Compound	Case	Method	Remark	Result
decomposition of surface-bound HCOOH to surface-bound CHOH and O on Mo(110) with 1.8 coadsorbed CH2CHCHCH2 per nm²	simulation cell of 1.12 nm² in the surface plane	harmonic transition-state theory on r2SCAN+rVV10//rev-vdW-DF2	the same calculation in rev-vdW-DF2 missed its lab check on clean surfaces' barriers; the layer has a lower arrangement that the search missed; the barrier may be too high, as the path starts above the reactants' lowest state	log₁₀ of the forward rate constant kf (s⁻¹) at 200 °C 8.6; log₁₀ of the forward rate constant kf (s⁻¹) at 300 °C 9.4; log₁₀ of the forward rate constant kf (s⁻¹) at 400 °C 10.1; log10 of the reverse reaction rate per site in s⁻¹ at unit coverages and 300 °C -4.2
surface step Al(CH3)3* + NiCl2* → Al(CH3)3Cl* + NiCl* on the aluminum-terminated (100) face of NiAl	-	harmonic transition-state theory on r2SCAN+rVV10//rev-vdW-DF2	the same calculation in rev-vdW-DF2 missed its lab check on barriers; only an estimate, as no saddle converged; further bonds break past the saddle	base-10 logarithm of the per-site forward rate constant in s⁻¹ at 200 °C and unit coverages 10.0; base-10 logarithm of the per-site forward rate constant in s⁻¹ at 300 °C and unit coverages 10.6; base-10 logarithm of the per-site forward rate constant in s⁻¹ at 400 °C and unit coverages 10.9
reaction Al(acac)Cl* → Al(acac)* + Cl* on Al-terminated Ni2Al3(10-11)	acac: acetylacetonate	harmonic transition-state theory on rev-vdW-DF2	this method missed its lab check on barriers; the saddle has no imaginary mode on a rigid slab	log₁₀ of the forward rate constant kf (s⁻¹) at 200 °C 6.1; log₁₀ of the forward rate constant kf (s⁻¹) at 300 °C 7.2; log₁₀ of the forward rate constant kf (s⁻¹) at 400 °C 8.0; log10 of the reverse reaction rate per site in s⁻¹ at unit coverages and 300 °C 8.6
elementary step cyclo[CH(SiI)CHCHCHCH]* → C5H5* + SiI* on C49-TiSi2(021) (Si termination, cell axes a < c < b)	-	harmonic transition-state theory on r2SCAN+rVV10//rev-vdW-DF2	the same calculation in rev-vdW-DF2 missed its lab check on barriers	log₁₀ of the forward rate constant kf (s⁻¹) at 200 °C 6.0; log₁₀ of the forward rate constant kf (s⁻¹) at 300 °C 7.4; log₁₀ of the forward rate constant kf (s⁻¹) at 400 °C 8.4; log10 of the reverse reaction rate per site in s⁻¹ at unit coverages and 300 °C 6.7
the reaction Ru(EtCp)2* → Ru(EtCp)* + (EtCp)* on Ru(0001) precovered with 3.8 CO per nm²	1.59 nm² cell	harmonic transition-state theory on rev-vdW-DF2	this method missed its lab check on clean surfaces' barriers; the saddle is mainly another motion than the bond's breaking; may be too fast, as any rise to the separated fragments isn't counted	log₁₀ of the forward rate constant kf (s⁻¹) at 200 °C -0.3; log₁₀ of the forward rate constant kf (s⁻¹) at 300 °C 1.9; log₁₀ of the forward rate constant kf (s⁻¹) at 400 °C 3.5
the reaction SiH2Cl2* → SiH2Cl* + Cl* on Si-terminated TaSi2(10-12) precovered with 17.7 Ta per nm²	1.53 nm² cell	harmonic transition-state theory on rev-vdW-DF2	this method missed its lab check on clean surfaces' barriers; the surface itself rearranges; an adsorbed state may be short-lived; it may split as it lands; the layer has a lower arrangement that the search missed; further bonds break past the saddle	log₁₀ of the forward rate constant kf (s⁻¹) at 200 °C 12.6; log₁₀ of the forward rate constant kf (s⁻¹) at 300 °C 12.6; log₁₀ of the forward rate constant kf (s⁻¹) at 400 °C 12.6
reaction cyclo[C(CH3)(NCH3)N(CH3)SiH2]* → SiH2N(C(CH3)(NCH3))(CH3)* on Ni/Si-terminated NiSi(010) (axes b < a < c)	-	harmonic transition-state theory on rev-vdW-DF2	this method missed its lab check on barriers; a bond is so stretched that an adsorbate may be little more than its pieces; the barrier may be far too high, as the path may not begin at the reactant's lowest pose; the path may not begin at the reactant's pose	log₁₀ of the forward rate constant kf (s⁻¹) at 200 °C 8.5; log₁₀ of the forward rate constant kf (s⁻¹) at 300 °C 9.4; log₁₀ of the forward rate constant kf (s⁻¹) at 400 °C 10.0
the reaction MoI4* → MoI3* + I* on Si-terminated Mo3Si(110) precovered with 3.7 N(CH3)2 per nm²	1.35 nm² cell	harmonic transition-state theory on optB88-vdW//rev-vdW-DF2	the same calculation in rev-vdW-DF2 missed its lab check on clean surfaces' barriers; the layer rearranges into a higher form than its reference, and a lower one may exist; the barrier may be too high, as the path starts above the reactants' lowest state; the search may have missed a lower arrangement of the layer; may be too fast, as any rise to the separated fragments isn't counted	log₁₀ of the forward rate constant kf (s⁻¹) at 200 °C 1.7; log₁₀ of the forward rate constant kf (s⁻¹) at 300 °C 3.6; log₁₀ of the forward rate constant kf (s⁻¹) at 400 °C 4.9